First-principles data

1. hcp Ru(0001) / one sheet of 2H-MoS2 / hcp Ru(0001) junction, from the bottom layer upward, supercells of 4:3:4 surface cells, maximum applied strain 1%, layer-to-layer rotations of 30° then 30° in the close-packed rows, zigzag rows for the sheet: r2SCAN+rVV10 (remark: an idealized interface) interlayer spacing (between the lower Ru and the 2H-MoS2) 2.25 Å, shortest Ru-S distance (between the lower Ru and the 2H-MoS2) 2.37 Å, shortest Ru-Mo distance (between the lower Ru and the 2H-MoS2) 3.78 Å
2. the fcc Al(111) / 4 atomic planes of rock-salt TiN(001) / fcc Al(111) junction, listed from the bottom up, matched at 12:10:12 surface cells, strained by up to 3.7%, close-packed rows parallel, the two leads aligned: r²SCAN (remark: an idealized interface) interlayer distance from the TiN to the overlying Al 2.06 Å, minimum N-Al distance at the interface between the TiN and the upper Al 2.02 Å, minimum Ti-Al distance at the interface between the TiN and the upper Al 2.86 Å
3. junction of (001)-oriented rock-salt TiN with (111)-oriented face-centered cubic iridium, bottom layer named first, 11:16 surface-cell coincidence, residual strain ≤ 1.8%, close-packed rows at 4° to those of the preceding crystal: r²SCAN (remark: an idealized interface; a lower structure may exist) interlayer spacing (between the lower TiN and the upper Ir) 2.45 Å, min. interfacial d(N-Ir) (bottom TiN to top Ir) 2.14 Å, min. interfacial d(Ti-Ir) (bottom TiN to top Ir) 2.50 Å
4. junction with 6 atomic layers of NaCl-type TiN(001) sandwiched between bcc Mo(110) electrodes, bottom-to-top order, 7:5:7 commensurate interface supercell (surface cells per layer), max. strain 2.6%, layer-to-layer twist of close-packed rows 9°, then 9°: r²SCAN (remark: an idealized interface) lower Mo/TiN interfacial interlayer spacing 2.13 Å, minimum Mo–N separation across the lower Mo/TiN interface 2.12 Å, minimum Mo–Ti separation across the lower Mo/TiN interface 2.55 Å
5. Ti-terminated C49 TiSi2(010) / 7 atomic planes of N-terminated rock-salt TiN(111) / Ti-terminated C49 TiSi2(010) junction, listed bottom to top, 3:5:3 surface-cell match, strain ≤ 2.2%, close-packed rows parallel: r²SCAN (remark: an idealized interface; a lower structure may exist) out-of-plane separation Δz between the adjoining surfaces of TiN and the upper TiSi2 1.26 Å, d_min(N-Si) between the TiN and the top TiSi2 1.77 Å, d_min(N-Ti) between the TiN and the top TiSi2 2.00 Å, d_min(Ti-Si) between the TiN and the top TiSi2 3.01 Å, shortest Ti-Ti distance (between the TiN and the upper TiSi2) 2.85 Å
6. rock-salt TaN(001) barrier layer of 4 atomic planes between fcc Cu(111) leads, layers given from bottom to top, coincidence supercell of 5:3:5 surface cells, strain ≤ 2.8%, close-packed directions rotated by 14° then 14° from one crystal to the next, both leads in the same orientation: r²SCAN (remark: an idealized interface) interlayer distance from the TaN to the overlying Cu 2.54 Å, minimum N-Cu distance at the interface between the TaN and the upper Cu 3.00 Å, minimum Ta-Cu distance at the interface between the TaN and the upper Cu 2.58 Å
7. hcp Ru(0001) / 3 atomic planes of N-terminated rock-salt TiN(111) / fcc Rh(111) junction, bottom-to-top order, 9:7:9 commensurate interface supercell (surface cells per layer), max. strain 1.4%, layer-to-layer twist of close-packed rows 19°, then 19°: r²SCAN (remark: an idealized interface) interlayer distance from the TiN to the overlying Rh 1.87 Å, minimum N-Rh distance at the interface between the TiN and the upper Rh 2.02 Å, minimum Ti-Rh distance at the interface between the TiN and the upper Rh 2.79 Å
8. rock-salt TiN(001) barrier layer of 2 atomic planes between fcc Rh(111) leads, layers given from bottom to top, coincidence supercell of 16:11:16 surface cells, strain ≤ 1.6%, close-packed directions rotated by 4° then 4° from one crystal to the next, both leads in the same orientation: r²SCAN (remark: an idealized interface) lower Rh/TiN interfacial interlayer spacing 2.29 Å, minimum Rh–N separation across the lower Rh/TiN interface 2.21 Å, minimum Rh–Ti separation across the lower Rh/TiN interface 2.36 Å
9. the hcp Ru(0001) / 3 atomic planes of Ta-terminated rock-salt TaN(111) / hcp Ru(0001) junction, listed from the bottom up, matched at 4:3:4 surface cells, strained by up to 0.3%, each crystal's close-packed rows turned from the last one's by 30° then 30°: r²SCAN (remark: an idealized interface) lower Ru/TaN interfacial interlayer spacing 2.20 Å, minimum Ru–N separation across the lower Ru/TaN interface 3.60 Å, minimum Ru–Ta separation across the lower Ru/TaN interface 2.46 Å
10. hcp Re(0001)/fcc Rh(111) interface, bottom-up, ≤ 1.3% lattice strain, aligned close-packed directions: r²SCAN (remark: an idealized interface) interlayer distance between the lower Re and the upper Rh 2.13 Å, shortest Re–Rh bond length at the Re(bottom)/Rh(top) interface 2.64 Å
11. Ti-terminated rock-salt TiN(111) / MnP-type NiSi(010) junction, bottom layer named first, 15:4 surface-cell coincidence, residual strain ≤ 3%, close-packed rows at 6° to those of the preceding crystal: r²SCAN (remark: an idealized interface) interlayer spacing (between the lower TiN and the upper NiSi) 2.17 Å, shortest N–Si distance across the lower TiN/upper NiSi interface 3.31 Å, shortest N–Ni distance across the lower TiN/upper NiSi interface 3.27 Å, shortest Ti–Si distance across the lower TiN/upper NiSi interface 2.53 Å, shortest Ti–Ni distance across the lower TiN/upper NiSi interface 2.41 Å
12. D513 Ni2Al3(11-20) / 7 atomic planes of N-terminated rock-salt TiN(111) / D513 Ni2Al3(11-20) junction, bottom-to-top order, 3:14:3 commensurate interface supercell (surface cells per layer), max. strain 4.1%, layer-to-layer twist of close-packed rows 17°, then 17°: r²SCAN (remark: an idealized interface; a lower structure may exist) out-of-plane separation Δz between the adjoining surfaces of TiN and the upper Ni2Al3 1.12 Å, d_min(N-Al) between the TiN and the top Ni2Al3 1.90 Å, d_min(N-Ni) between the TiN and the top Ni2Al3 1.89 Å, d_min(Ti-Al) between the TiN and the top Ni2Al3 2.81 Å, d_min(Ti-Ni) between the TiN and the top Ni2Al3 2.72 Å
13. MnP-type NiSi(010) / C11b WSi2(110) junction, bottom layer named first, 5:8 surface-cell coincidence, residual strain ≤ 2.2%, close-packed rows at 2° to those of the preceding crystal: r²SCAN (remark: an idealized interface) interlayer spacing (between the lower NiSi and the upper WSi2) 2.12 Å, shortest Si-Si distance (between the lower NiSi and the upper WSi2) 2.38 Å, shortest Si–W distance across the lower NiSi/upper WSi2 interface 2.40 Å, shortest Ni–Si distance across the lower NiSi/upper WSi2 interface 2.22 Å, shortest Ni–W distance across the lower NiSi/upper WSi2 interface 2.61 Å
14. the L12 Al3Sc(111) / 7 atomic planes of Ta-terminated rock-salt TaN(111) / L12 Al3Sc(111) junction, listed from the bottom up, matched at 4:13:4 surface cells, strained by up to 2.1%, each crystal's close-packed rows turned from the last one's by 14° then 14°, the two leads twinned: r²SCAN (remark: an idealized interface) interlayer distance between the lower Al3Sc and TaN 2.40 Å, shortest Al–N interatomic distance at the lower Al3Sc/TaN interface 3.56 Å, shortest Al–Ta interatomic distance at the lower Al3Sc/TaN interface 2.64 Å, shortest Sc–N interatomic distance at the lower Al3Sc/TaN interface 3.79 Å, shortest Sc–Ta interatomic distance at the lower Al3Sc/TaN interface 2.85 Å
15. bcc Mo(110) / I4/mmm Pt2Si(112) junction, bottom layer named first, 6:2 surface-cell coincidence, residual strain ≤ 2.9%, close-packed rows at 16° to those of the preceding crystal: r²SCAN (remark: an idealized interface) Mo–Pt2Si interlayer spacing (Mo bottom, Pt2Si top) 2.28 Å, closest Mo–Si contact across the lower Mo/upper Pt2Si interface 2.63 Å, closest Mo–Pt contact across the lower Mo/upper Pt2Si interface 2.67 Å
16. MoSi2/TiN/MoSi2 heterostructure with C11b (110) leads and a rocksalt (111) spacer that is N-terminated and 3 atomic planes thick, bottom-to-top order, 3:7:3 commensurate interface supercell (surface cells per layer), max. strain 0.8%, layer-to-layer twist of close-packed rows 19°, then 19°: r²SCAN (remark: an idealized interface) out-of-plane separation Δz between the adjoining surfaces of TiN and the upper MoSi2 1.66 Å, d_min(N-Si) between the TiN and the top MoSi2 1.82 Å, d_min(N-Mo) between the TiN and the top MoSi2 2.13 Å, d_min(Ti-Si) between the TiN and the top MoSi2 2.98 Å, d_min(Ti-Mo) between the TiN and the top MoSi2 2.75 Å